Q: What does MACE-MPA-0+D3(BJ) (machine-learned potential) give for the (001) facet of β-Ga₂O₃ (C2/m) (slab thickness = 11.4 Å)?
A: The surface energy is 1.23 J/m².

Task: estimate the PBEsol result for a sheet of PtS2 (P-3m1) (2 layers).
Answer: electron affinity 4.90 eV